First-principles data

Within PBEsol, the Nb4CN2 (100) surface (I-4m2) (t_film = 10.9 Å) is found to have a WF of 3.49 eV. Within r²SCAN, the RuCo5 (001) surface (P2/m) (t_film = 12.4 Å) is found to have a WF of 5.07 eV. The (001) surface of B20 PtAl (P213) (4.9 Å film) was studied in r2SCAN+rVV10, where its WF equals 4.81 eV. the AuCu3-type YSn3 (111) surface (Pm-3m) (t_film = 8.0 Å) was studied in LDA, where its WF equals 4.40 eV. Within r²SCAN, the IrPdGe2 (010) surface (Pmc2_1) (t_film = 12.4 Å) is found to have a WF of 4.38 eV. the ScTaGaAl (110) surface (Pmm2) (t_film = 4.7 Å) was studied in PBE, where its WF equals 3.99 eV. the hexagonal WN (11-20) surface (P-6m2) (t_film = 8.5 Å) was studied in PBE, where its WF equals 4.21 eV. In experiments on WN (phase not stated), the work function is 5 eV. Neutral Te_Sb (next to 6 Te) in a sheet of ordered BiSbSe0.5Te2.5 (periodic cell with 20 atoms) was studied in RPBE (remark: doubtful), where its WF equals 4.38 eV. Within PBE, the TiN (001) surface (t_film = 12.6 Å) is found to have a WF of 2.86 eV. Experimentally, TiN (Fm-3m) has a work function of 3.9 eV (device electrode). A thin film exposing the (110) face of Mo (ca. 9 Å thick, outermost molybdenum exchanged for niobium) was studied in PBE, where its WF equals 4.53 eV. Within PBEsol, the AgCuO4 (110) surface (Imma) (t_film = 6.1 Å) is found to have a WF of 6.93 eV. the TiMoN2 (10-10) surface (P-3m1) (t_film = 9.8 Å) was studied in PBEsol, where its WF equals 4.28 eV. the SrPd2As2 (100) surface (I4/mmm) (t_film = 8.7 Å) was studied in LDA, where its WF equals 4.18 eV. Within PBE, the (001) surface of Ti4NbN5 (Immm) (7.6 Å film) is found to have a WF of 3.09 eV. A thin film exposing the (111) face of La2MnGa6 (approximately 10 Å thick, indexed in the ordered unit cell, with Cd on the outermost Ga sites) was studied in PBEsol, where its WF equals 3.91 eV. the NiCoPd (11-20) surface (P3m1) (t_film = 5.3 Å) was studied in PBE, where its WF equals 4.50 eV. A 2D sheet of CuSnO2 (P4mm) (1L) was studied in PBE+D3 (remark: doubtful), where its WF equals 5.31 eV. the Li9Al4 (001) surface (C2/m) (t_film = 15.5 Å) was studied in PBE, where its WF equals 2.89 eV. the IrMoO5 (010) surface (Amm2) (t_film = 7.9 Å) was studied in r²SCAN, where its WF equals 5.35 eV. A (110) film of FeRh (about 10 Å thick, with Mn for the outermost Fe) was studied in revPBE, where its WF equals 4.43 eV. Within PBE, the CsCuCl2Br (100) surface (Cmcm) (t_film = 10.8 Å) is found to have a WF of 5.44 eV. Within PBEsol, the (10-10) surface of hexagonal Pd2Ge (P-62m) (5.8 Å film) is found to have a WF of 4.77 eV. A (100) film of GeO2 (about 11 Å thick, with Te for the outermost O) was studied in PBE, where its WF equals 5.38 eV. Within PBEsol, a sheet of V2CO2 is found to have a WF of 5.31 eV.